1. (100) face of bare copper, ordered monolayer of the thiol C2H6S (R-SH → RS* + ½ H2, R = ethyl), packing density 4.51 molecules/nm², 2 per supercell: optB88-vdW on rev-vdW-DF2 geometries (remark: not checked against measurements; without the metal adatoms that real thiolates bind) energy of reaction per attached molecule starting from the unfunctionalised substrate and the gas (negative if downhill) -1.57 eV
2. (110) face of bare molybdenum, ordered monolayer of the carboxylic acid C3H6O2 (R-COOH → RCOO* + ½ H2, R = ethyl), packing density 4.77 molecules/nm², 1 per supercell: r2SCAN+rVV10 on rev-vdW-DF2 geometries (remark: not checked against measurements; a carboxylate has bent over, and binds through its carbon too) energy of reaction per attached molecule starting from the unfunctionalised substrate and the gas (negative if downhill) -2.53 eV